Crystal  Symmetry  Case  Method  Remark  Result
La3O4I  P4/mmm, no. 123  -  r²SCAN  -  minimum optical phonon frequency ω_min at the Γ point (imaginary modes negative) 40.11 cm-1; mean clamped-ion dielectric constant 4.329; mean long-wavelength refractive index 2.081; birefringence (ne − no) -0.146
Ga2V3HfN2  P3m1, no. 156  -  r2SCAN+rVV10  doubtful: it includes the strain energy of another functional's geometry  formation enthalpy -0.95 eV atom⁻¹
CuAuSrGe2  I-4m2, no. 119  (001) plane strained biaxially by +0.75%  LDA  -  computed Eg 0.00 eV
Cu2Y2Mg2AsP3  Cm, no. 8  -  MACE-MPA-0 (machine-learned potential)  -  compression modulus 58 GPa
Ga5NiLa  P4/mmm, no. 123  -  GAM  -  formation enthalpy -0.48 eV atom⁻¹
Rh2LaB2N  I4/mmm, no. 139  -  HSE  without LO-TO splitting  highest optical phonon frequency at Γ 1161 cm-1
GaAgSe2O8  C2/m, no. 12  -  LDA  -  computed minimum vertical band gap 1.277 eV
MoSi5C6  P3m1, no. 156  -  r²SCAN  -  formation enthalpy -0.15 eV atom⁻¹
Na2RbLiS2  P4mm, no. 99  -  SOGGA11  -  average volume per atom 29.9 Å³/atom
Al3InP2Sb2  Cmm2, no. 35  -  PBE0  -  average volume per atom 25.8 Å³/atom
Ga2Au3Cu3  Fmmm, no. 69  -  PBEsol+D3(BJ)  -  density of states within about 0.4 eV of the Fermi energy 0.314 states/eV per atom
CdAu2I4  I-42m, no. 121  -  GGA-PBEsol  -  reciprocal of the direction-averaged inverse hole effective mass 0.318 m₀; isotropic shear modulus μ (Hill approximation) 6.45 GPa; E_Hill 17.10 GPa; elastic stiffness coefficient c11 22.39 GPa; elastic stiffness coefficient c12 14.29 GPa
HgCd2Se3  Cc, no. 9  -  HSE  -  cell parameter a 7.538 Å; unit-cell parameter b 13.06 Å; lattice parameter c 7.542 Å; crystal density 6.287 g/cm^3; average distance from each atom to its closest neighbor 2.662 Å; interaxial angle β in the conventional cell 109.5 deg
CsPN2  Fd-3m, no. 227  -  PET-OMat-S (machine-learned potential)  -  compression modulus 167 GPa
SnCaP2O8  C2/m, no. 12  -  GGA-PBEsol  -  isotropic shear modulus μ (Hill approximation) 49.28 GPa; E_Hill 120.6 GPa; ν (Hill average) 0.223; isotropic aggregate VP 6.021 km s⁻¹; polycrystalline transverse sound velocity 3.594 km s⁻¹
Ba2H3Br  P-3m1, no. 164  -  SOGGA  without LO-TO splitting  highest optical phonon frequency at Γ 903 cm-1
3R-MoS2  R3m, no. 160  -  rev-vdW-DF2  -  minimum optical phonon frequency ω_min at the Γ point (imaginary modes negative) 281.1 cm-1
B19 PtV  -  +4.5% [001] uniaxial strain, lateral dimensions fixed  MEAM (force field)  -  E_strained − E_unstrained 29.05 meV per atom; uniaxial stress (tension positive) 12.43 GPa
Ag7CuS4  Cm, no. 8  -  r2SCAN+D3(BJ)  -  average volume per atom 18.5 Å³/atom
GaAgAu5  P4/mmm, no. 123  -  r²SCAN  -  cell parameter a 4.157 Å; lattice parameter c 7.294 Å; crystal density 15.31 g/cm^3; average distance from each atom to its closest neighbor 2.703 Å
Ni2Si  P-62m, no. 189  -  LDA+SOC  -  density of states within about 0.2 eV of the Fermi energy 0.388 states/eV per atom
VInF3  Pm-3m  -2% biaxial strain in the (111) plane  GGA-PBEsol  -  magnetic moment 0.00 μB/atom
Ni2Co  I4/mmm, no. 139  (001) plane strained biaxially by +1%  EAM (force field)  -  average volume per atom 11.9 Å³/atom
ZnBr3  C2, no. 5  -  GGA-PBEsol  -  formation enthalpy -0.81 eV atom⁻¹